Calculated properties

Formula & Symmetry & Theory & Average distance from the Sn site to its 3 nearest neighbors [angstrom] \\
\hline
SSe3Sn4 & Pm, monoclinic & r2SCAN+rVV10 & 2.737 \\